We ran DFT-r2SCAN on NaPbNdIrO6 (P2_1) and found that its elastic shear modulus is 43 GPa and its Young's modulus E is 113 GPa. When MnCoRu4Sn2 (P4/mmm) is calculated with DFT-r2SCAN, the maximum atomic magnetic moment μ_max is 3.71 Bohr magnetons, the J_s is 0.78 T, the absolute spin polarisation at the Fermi level is 37 % and the magnetic energy difference ΔE = E_other − E_FM (lowest-energy other order) is 15 meV per magnetic atom. We ran DFT-r2SCAN on FeB7 (Imm2) and found that its maximum atomic magnetic moment μ_max is 2.85 Bohr magnetons, its J_s is 0.00 T, its absolute spin polarisation at the Fermi level is 0.00 % and its magnetic energy difference ΔE = E_other − E_FM (lowest-energy other order) is -139 meV per magnetic atom. We ran G₀W₀@HSE06 with spin-orbit coupling on antimony arsenide (SbAs) (Pmna) (start: HSE06) and found that its G₀W₀ margin of the topological class is 0.87 eV, its E_inv (G0W0, negative for inverted bands) is -0.87 eV and its lasting inversion energy from one-shot GW is -0.87 eV. We ran DFT-r2SCAN on ScMnCoSi2 (P4/nmm) and found that its crystallographic density D_x is 5.09 g cm⁻³, its decomposition energy (negative if stable) is 1 meV atom⁻¹, its cohesive energy E_c is 4.91 eV atom⁻¹ and its N(E_F) is 0.41 per eV per atom. When HfMoFe4Ga2 (P4/mmm) is calculated with DFT-r2SCAN, the ΔE_f is -0.08 eV atom⁻¹. When NdTm4OsTe4 (Cm) (compare: mixture) is calculated with LDA against the same mixture relaxed again, the LDA energy relative to the mixture of competing phases is 90 meV atom⁻¹. We ran r²SCAN+rVV10 on Pt3P4 (Pc) and found that its total magnetic moment per atom is 0.00 Bohr magnetons per atom.